Calculated properties

At the rev-vdW-DF2 level, O3 adsorbed on Ir(111) precovered with 3.1 acac per nm² (1.61 nm² cell, acac: acetylacetonate) (remark: the layer rearranges into a higher form than its reference, and a lower one may exist; an adsorbed state may be short-lived; it may split as it lands; the layer has a lower arrangement that the search missed; the search may have missed a lower arrangement of the layer) shows an adsorbate net charge from Bader charge analysis of -0.94 e, an adsorption-induced work function shift Δφ of 0.06 eV and an upper end of the adsorbate's harmonic vibrational spectrum of 736 cm^-1.